1. Zn0.4In0.34Sn0.26Ox glass: r2SCAN+rVV10 (remark: a learned potential made the glass) average BEC of In 3.29 e, average BEC of O -2.10 e, average BEC of Sn 3.95 e, average BEC of Zn 2.17 e